Simulation summary

r²SCAN predicts that HgGe2O5 (C2/c) has a ΔHf of -1.43 eV atom⁻¹.
HSE06 with r2SCAN's spin-orbit shift predicts that Mo0.75W0.25Se2 on PtSeTe has a computed band gap Eg of PtSeTe of 1.13 eV and a computed band gap Eg of Mo0.75W0.25Se2 of 1.78 eV.
r²SCAN predicts that MgV3Si2O8 (R-3m) has a ΔHf of -2.72 eV atom⁻¹.
r2SCAN+rVV10 predicts that a cubic NaBr(110)/monoclinic BaBiO3(10-1) stack has a W_sep of 0.598 J m-2, a closest atomic contact across the interface of 2.20 Å and an interfacial dipole energy of -0.568 eV.
r²SCAN predicts that Pt3Y on amorphous HfSiO4 (remark: a learned potential made the glass; this method failed a lab check: effective work function on HfO₂) has an effective gate work function φm,eff of 4.49 eV.
r2SCAN+rVV10 gives a hexagonal ZnO(10-10)/6H SiC(0001)B stack a W_sep of 3.60 J m-2, a closest atomic contact across the interface of 1.66 Å and an interfacial dipole energy of -0.786 eV.
r2SCAN+rVV10 gives a cubic AlP(110)/tetragonal CuGaS2(101) stack, coincidence cell 2 a W_sep of 0.853 J m-2, a closest atomic contact across the interface of 2.15 Å and an interfacial dipole energy of -0.264 eV.
r²SCAN predicts that Hf3Nb2AlSn3 (P63/mcm) has a K0 of 137 GPa.
r2SCAN+rVV10 with HSE06 band edges predicts that cubic CdS(110) on a rhombohedral BaTiO3(11-20) substrate has a VBO (CdS relative to BaTiO3) of 1.36 eV and a CBO (CdS relative to BaTiO3) of -0.199 eV.
r2SCAN+rVV10 with HSE06 band edges predicts that tetragonal MgF2(100) on a cubic HfO2(110) substrate, coincidence cell 2 has a VBO (MgF2 relative to HfO2) of -2.80 eV and a CBO (MgF2 relative to HfO2) of 1.40 eV.
r2SCAN+rVV10 with HSE06 band edges predicts that Fm-3m CdF2(110) on I-42d CaGeN2(110) has a VBO (CdF2 relative to CaGeN2) of -3.61 eV and a CBO (CdF2 relative to CaGeN2) of -2.40 eV.
r2SCAN+rVV10 predicts that P63/mmc Mg(0001) on Pm-3m HoTl(110), fit 2 has a W_sep of 1.41 J m-2, a closest atomic contact across the interface of 2.87 Å and a work function of Mg minus that of HoTl of 0.0122 eV.